cubic silver (Fm-3m), vacancy–Mo defect pair (VAg–MoAg), minimum-energy geometry along the jump path by RPBE → local moment on the solute 2.8 μB, change in the total moment from the defect 3.7 μB